monoclinic As4S5 (P2_1, monoclinic) | TASK | hole mass (harmonic mean over directions): 1.400 m_e
rhombohedral Ga7N3Sb4 (R3, rhombohedral) | MS2 | density of states within about 0.4 eV of the Fermi level: 0.154 states/eV per atom
trigonal InGaPSb (P3m1, trigonal), +4.5% shear, axes [0001] and [1-100] | MACE-MPA-0 (machine-learned potential) | lowest optical phonon at the zone centre (negative if imaginary): 50.40 cm⁻¹
tetragonal Sr2Fe2OS2Cl2 (I4/mmm, tetragonal), under uniaxial strain of +1% in the [001] direction | optB86b-vdW | density of states within about 0.2 eV of the Fermi level: 0.402 states/eV per atom | spin polarisation near the Fermi level: -77.08 % | largest spin moment on one atom: 3.463 μB
monoclinic InAl2SbAs2 (Cm, monoclinic) | PBEsol (remark: without LO-TO splitting) | highest zone-center phonon frequency: 348 cm⁻¹
rhombohedral Li2MgZnH6 (R3, rhombohedral) | HISS | transverse speed of sound in a polycrystal: 3.884 km/s | elastic Debye temperature: 619.1 K
hexagonal Nb4TaCN4 (P-6m2, hexagonal) | PET-OMat-S (machine-learned potential) | shear modulus (Hill average): 198.2 GPa | Young's modulus (Hill average): 490.1 GPa | elastic constant C11: 558.9 GPa | elastic constant C12: 176.5 GPa | elastic constant C13: 148.3 GPa | elastic constant C33: 734.6 GPa
monoclinic MgHgZnSe3 (Cm, monoclinic) | PET-OMAD-S (machine-learned potential) | shear modulus (Hill average): 16.53 GPa | Young's modulus (Hill average): 44.82 GPa | Poisson's ratio (Hill average): 0.356 | longitudinal speed of sound in a polycrystal: 3.602 km/s | transverse speed of sound in a polycrystal: 1.703 km/s | elastic Debye temperature: 193.6 K
orthorhombic Sc3GeSe2 (Immm, orthorhombic), under uniaxial strain of -3% in the [100] direction | HSE06 | calculated band gap: 0.00 eV
cubic Ni2CuIn (Fm-3m, cubic) | MS-B86bl | density of states within about 0.2 eV of the Fermi level: 0.609 states/eV per atom | mean Fermi velocity: 4.913 10⁵ m/s | energy relative to the I4/mmm structure: 25.33 meV/atom
tetragonal Ti4RhAu (P4/mmm, tetragonal) | PBEsol+DMFT | largest lasting moment of a d shell in the paramagnet: 0.094 μB | largest instantaneous moment of a d shell: 1.661 μB | mass enhancement of the quasiparticles: 1.154
tetragonal Ca4GeTe5 (I4/mmm, tetragonal) | HSE06 | calculated smallest direct gap: 1.515 eV
trigonal TiMo3S4Te4 (P3m1, trigonal) | rVV10 | formation energy: -0.60 eV per atom
orthorhombic Ca2Pt5AuAl4 (Cmmm, orthorhombic), under uniaxial strain of -0.75% in the [001] direction | HSE12 | energy relative to the unstrained cell: 0.675 meV/atom | uniaxial stress, positive in tension: -1.790 GPa
MoRu2Zn (Fm-3m), at 10 GPa | LDA | density of states within about 0.2 eV of the Fermi level: 0.252 states/eV per atom | mean Fermi velocity: 5.127 10⁵ m/s
AuLiCuPSe4 (I-4), +0.5% uniaxial strain along [001] | HSE06 (remark: without LO-TO splitting) | highest zone-center phonon frequency: 415 cm⁻¹